Calculated properties

Compound & Symmetry & Functional & Bulk modulus B [GPa] \\
\hline
monoclinic calcium platinum germanide (CaPtGe) & P2$_{1}$/c, no. 14 & PET-OMAD-S (machine-learned potential) & 66 \\